Simulation summary

[r²SCAN] Be2Ru [P-62m]: volume = 9.5 Å³ per atom
[r²SCAN] GaGeSr6 [P-6]: volume = 38.5 Å³ per atom
[r²SCAN+rVV10] Cl6HfHg2 [C2/m]: volume = 29.4 Å³ per atom
[r²SCAN] YScAu2Si2 [P-6m2]: volume = 18.9 Å³ per atom